Computed values

| Crystal | Space group | Case | Method | Mean outward shift of the defect site's first shell of neighbours [Å] | Largest shift of a host atom [Å] |
|---|---|---|---|---|---|
| Ti3CN2 | P4/nmm | neutral N vacancy (site 2 of 2), 48-atom cell | r2SCAN | 0.078 | 0.086 |
| Ti4AuC2Sb | P-6m2 | neutral Au vacancy, 32-atom cell | r2SCAN | 0.004 | 0.047 |
| RbSiH3 | P21/m | neutral H vacancy (site 1 of 2), 30-atom cell | r2SCAN | -0.071 | 0.096 |
| Ag₅In₃ | P3m1 | neutral vacancy on the silver sublattice (site 2 of 5), 32-atom simulation cell | r2SCAN | -0.042 | 0.104 |
| CoGeTe | Pbca | neutral vacancy on the germanium sublattice, 24-atom simulation cell | r2SCAN | 0.056 | 0.234 |
| Ga₅AlP₅As | P1 | neutral phosphorus-on-gallium antisite defect (site 4 of 5), 24-atom simulation cell | r2SCAN | -0.008 | 0.107 |
| Sc3Rh2Al | P4/mmm | neutral Rh-on-Sc antisite (next to 4 Al, 4 Rh and 6 Sc), 24-atom cell | r2SCAN | -0.071 | 0.265 |
| Ga₃AlN₃P | P3m1 | neutral vacancy on the gallium sublattice (site 4 of 6), 48-atom simulation cell | r2SCAN | 0.241 | 0.273 |